r2SCAN+rVV10 run on α-cristobalite SiO2(101) with 4.9 single silanols per nm², reaction O-H* + SiH2(NEt2)2 → O-SiH(NEt2)2* + H2 (first ligand exchange), 1.63 nm² cell finished: highest occupied level of the slab relative to the vacuum level after the reaction and removal of any gaseous product = -5.16 eV, slab LUMO energy relative to vacuum after the reaction step (any gaseous product removed) = -1.00 eV, shift in the cell's dipole toward the vacuum after the step and purge of any gaseous product, referenced to the pre-step surface = 0.55 e Å
r2SCAN on r2SCAN+rVV10 geometries run on bare, unpassivated amorphous InGaZnO4, surface O atom (bonded to Ga and In, and to Zn of the adsorbate; 1.1 Å below the adsorbate-free surface's top heavy atom; one of 2 alike) beside reacted ZnMe2 (split into CH3Zn (on O) and CH3 (on In)), adsorbate coverage of 0.86 per nm² (remark: one small patch, and a learned potential made the glass; other products may be lower) finished: Bader atomic charge q(O) in the electronic ground state = -1.27 e, Bader charge on core-ionised O, counting the hole's positive charge = -0.78 e
scalar-relativistic r2SCAN run on tellurium–iodine neutral-atom pair in isolation, energetically most favorable electronic state identified finished: highest occupied molecular orbital energy at a separation of 0.8 Å = -3.59 eV, highest occupied molecular orbital energy at a separation of 0.9 Å = -2.72 eV, highest occupied molecular orbital energy at a separation of 1 Å = -2.77 eV, highest occupied molecular orbital energy at a separation of 1.1 Å = -3.07 eV, highest occupied molecular orbital energy at a separation of 1.2 Å = -3.31 eV, highest occupied molecular orbital energy at a separation of 1.3 Å = -3.48 eV
HSE06 on r2SCAN geometries run on 3C-SiC:Bi (F-43m, 1.56% of Si sites, [Bi] = 7.6×10²⁰ cm⁻³), neutral dopants in a periodic supercell, undoped r2SCAN lattice parameters, without SOC (remark: this method missed its lab check) finished: calculated shift in band-gap energy when the undoped host is given as many electrons, balanced by a uniform positive background charge = -0.034 eV, electron effective mass from the plasma frequency (undoped host in jellium, same n) = 0.332 m_e, unscreened plasma energy Ep of the undoped host with an equal conduction-electron density on a uniform positive background = 1.77 eV
r2SCAN molecular dynamics run on Pt(111) without adsorbates, one impact of a neutral 6.8 eV Xe atom, polar angle of incidence 30°, impact parameters of 0.97 Å and 1.60 Å with respect to two first-layer Pt atoms, surface temperature 0 K, depth counted downward from the top host atom (remark: one trajectory, not a mean) finished: nearest-neighbor distance of the projectile at t = 1.3 fs = 4.45 Å, nearest-neighbor distance of the projectile at t = 24 fs = 3.77 Å, nearest-neighbor distance of the projectile at t = 44.4 fs = 3.14 Å, nearest-neighbor distance of the projectile at t = 65.1 fs = 2.54 Å, nearest-neighbor distance of the projectile at t = 88.9 fs = 2.09 Å, nearest-neighbor distance of the projectile at t = 94 fs = 2.10 Å
r2SCAN molecular dynamics run on bare W(100), one impact of a neutral 15 eV He atom, incident along the normal, on a line that passes 0.42 Å from W at the top and 1.76 Å from W 1.5 Å below the top, slab at 0 K, depths below the host's highest atom, negative above it (remark: one trajectory, not a mean) finished: projectile KE after 14.7 fs = 12.95 eV, projectile KE after 17.3 fs = 13.57 eV, projectile KE after 19.8 fs = 13.91 eV, projectile KE after 22.3 fs = 14.02 eV, projectile KE after 24.8 fs = 14.06 eV, projectile KE after 27.3 fs = 14.07 eV
r2SCAN+rVV10 run on Si0.5Ge0.5(100) fully covered by OH–Si–Ge–H dimers, with the adsorbates on alternating sides of the row, etch step (*Ge)(*GeH)(*Si)Si(OH) + H2O(g) → (*Ge)(*Si)Si(OH)2 + *GeH2 (H2O breaking the Si-Ge dimer bond), silicon atom with starting bonds of 1.66 Å to oxygen, 2.36 Å to silicon and 2.40 and 2.46 Å to germanium, losing the 2.46 Å bond, 1.22 nm² simulation cell (remark: its k-points omit Γ, so the gap may be too wide; one random arrangement of the alloy) finished: HOMO level of the slab before the etch step (E_vac = 0) = -4.72 eV, LUMO level of the slab before the etch step (E_vac = 0) = -3.24 eV
r2SCAN run on F on N's site in a stack of monoclinic HfO2(010) between TiN(001) electrodes with 3.7 more O per nm², in the electrode's outer plane at interface 1, at a site bonded to 5 Ti, 9.4×10¹³ per cm² (remark: one site in one model; only its sign was checked against measurements) finished: electron barrier shift (positive for an increase in effective work function) = 0.00 eV
LAK with a full core hole on r2SCAN geometries run on amorphous In-Ga-Zn-O (In:Ga:Zn = 4:1:1), O atom (neighbours Ga at 1.80 Å (which has 4 O), Zn at 1.97 Å (4 O), In at 2.13 Å (6 O)), pristine, quenched model 1, 1 eV broadening, energies calibrated against the measured ZnO peak (remark: not checked against measurements; a learned potential made the glass) finished: oxygen K-edge photoabsorption cross section at peak 1 of 2 = 1.08 Mb, X-ray absorption cross-section σ at the 2nd of 2 O K-edge peaks = 0.80 Mb
transition-state theory on ωB97M(2)//PBE0-D3(BJ) run on gas-phase reaction Zr(MeCp)2Me(OMe) + H2O → Zr(MeCp)Me(OH)(OMe) + MeCpH (remark: not checked against measurements; the barrier from the reactants' complex may be much higher) finished: log10(k_obs/s⁻¹) under pseudo-first-order conditions, 100 Pa co-reactant, 200 °C = -8.3, log10(k_obs/s⁻¹) under pseudo-first-order conditions, 100 Pa co-reactant, 300 °C = -6.5, log10(k_obs/s⁻¹) under pseudo-first-order conditions, 100 Pa co-reactant, 400 °C = -5.2
r2SCAN+rVV10 run on H2S on CH3-terminated Si(111), all top-layer Si dangling bonds capped by CH3, adsorbed as the whole molecule, 0.87 per square nanometre finished: sum of the net atomic Bader charges over the adsorbate = 0.00 e, E_vac(after adsorption) − E_vac(before adsorption) = -0.02 eV
rev-vdW-DF2 run on transition state for H penetration into the Ir(111) surface, most weakly bound H adatom at a coverage of 10.3 atoms/nm² (6 per cell), the rest remaining adsorbed, between its most stable surface site and its most stable subsurface site within 2.15 Å of the surface (remark: the saddle leads to a state with another adatom moved) finished: H local-mode frequency, lower of two normal to the migration path, host frozen = 959 1/cm, frequency ν of the stiffer of the two H vibrations perpendicular to the diffusion path, host held fixed = 1631 1/cm
r2SCAN+rVV10 run on a parallel bilayer of MoSe2 on WSe2 midway between AbA BcB and AbA CaC stacking, sites lettered from the bottom, anions in capitals, strained to a common lattice, in an applied vertical field D/ε0, positive upward, atoms held fixed (remark: not checked against measurements) finished: ΔE_tot w.r.t. AbA BcB stacking at an applied E-field of -2 V/nm = 15.77 meV per unit cell, ΔE_tot w.r.t. AbA BcB stacking at an applied E-field of -1 V/nm = 15.51 meV per unit cell, ΔE_tot w.r.t. AbA BcB stacking at an applied E-field of -0.4 V/nm = 15.35 meV per unit cell, ΔE_tot w.r.t. AbA BcB stacking at an applied E-field of 0 V/nm = 15.25 meV per unit cell, ΔE_tot w.r.t. AbA BcB stacking at an applied E-field of 0.4 V/nm = 15.14 meV per unit cell, ΔE_tot w.r.t. AbA BcB stacking at an applied E-field of 1 V/nm = 14.97 meV per unit cell
r2SCAN+rVV10//rev-vdW-DF2 run on surface step Al(CH3)2Cl2* + NiCl* → Al(CH3)Cl2* + Ni(CH3)Cl* on the Al/Ni-terminated (110) face of NiAl (remark: the same calculation in rev-vdW-DF2 missed its lab check; only an estimate, as no saddle converged) finished: Ea relative to separately adsorbed reactants = 0.63 eV
PBE0-D3(BJ)//ωB97X-D3(BJ) run on gas-phase BH2(CO) fragmentation yielding BH2 and CO (remark: not checked against measurements) finished: D_0 = 2.57 eV
HSE06-D3(BJ)//r2SCAN+rVV10 run on rutile SnO2(110) fluorinated to a coverage of 9.3 F atoms/nm², reaction Sn* + 4 F* + Hhfac(g) → Sn vacancy + SnF3(hfac)(g) + HF(g) at a top Sn atom (originally bonded to 5 O and 1 F), 1.29 nm^2 surface supercell (remark: r2SCAN+rVV10 missed its lab check on which materials etch; sensitive to the slab's thickness) finished: energy of the overall reaction per atom removed = 5.57 eV